Computed values

BeZn2STe2 [P63mc], (10-10) surface, 6.9 Å film by HSE12+SOC -> electron affinity χ 3.03 eV
chalcopyrite CuInTe2, Mn at the Cu position, sublattice concentration 1/10 by DFT-LDA (remark: doubtful: the moment doesn't fit the electron count, so bands are partly filled on this k-mesh) -> total magnetic moment per cell 4.685 μ_B, max. atomic spin moment ms 4.205 μ_B
ZrCoNiSn [F-43m], Pd at the Co position, sublattice concentration 1/8 by r2SCAN meta-GGA (remark: doubtful: the cells may be in different spin or electronic states, so their differences needn't come from the stated change) -> lattice parameter a 6.314 Å, ⟨dNN⟩ (dopant site, 8-fold coordination) 2.773 Å, relative variation of the volume per atom 3.570 %
Cr9Ru4 [R-3m], Pt at the Ru position (16-fold site), sublattice concentration 1/16 by HISS -> mean density of states in a window of roughly ±0.4 eV centred on EF 0.467 states/eV per atom
Au3Ag2In [Pmmn], (100) surface, 7.2 Å film by HISS (remark: doubtful) -> vacuum work function 4.76 eV
cubic pyrochlore Ca2Nb2O7, Y at the Ca position, sublattice concentration 1/8 by r2SCAN meta-GGA -> lattice parameter a 10.43 Å, ⟨dNN⟩ (dopant site, 2-fold coordination) 2.188 Å, relative variation of the volume per atom -0.112 %
CsNaC2 [Pbcm] by r2SCAN meta-GGA -> lattice parameter a 8.318 Å, cell parameter along the b axis 6.906 Å, unit-cell parameter c 6.517 Å
ScRh4(1 1 0) surface [I4/m], 4.3 Å thick film by SCAN+rVV10 (remark: doubtful: it includes the strain energy of another functional's geometry) -> surface energy σ 2.64 J/m²
Co4PtNi(1 1 0) surface [Pmm2], 8.2 Å thick film by r2SCAN meta-GGA -> mean density of states in a window of roughly ±0.2 eV centred on EF 0.859 states/eV per atom, degree of spin polarisation around EF -65.48 %, max. atomic spin moment ms 2.112 μ_B
NpTe [Fm-3m], (110) surface, 6.5 Å film by DFT (PBEsol) -> vacuum work function 3.07 eV
Bi2Se2ClI [P3m1], S at the I position, sublattice concentration 1/4 by LDA (VWN) -> total magnetic moment per cell 0.915 μ_B, max. atomic spin moment ms 0.219 μ_B
Ti2SnO6 [P-31m] by r2SCAN meta-GGA -> average volume per atom 10.8 Å³ per atom
half-Heusler HfPtPb by HSE06 hybrid DFT -> calculated minimum direct band gap 1.454 eV, directional harmonic mean hole mass ⟨1/mh*⟩⁻¹ 0.264 m_e
Cs4Pb3GeSb4 [Cm] by r2SCAN meta-GGA -> average electron effective mass 0.27 m_e
MgPtAu6 [C2/m], neutral Mg vacancy defect, 32-atom host supercell, chemical potentials taken from the elemental phases by r2SCAN meta-GGA -> ΔEf 2.67 eV
Rb6Tl3AsP2 [C2] by DFT (PBEsol) (remark: doubtful) -> average electron effective mass 0.39 m_e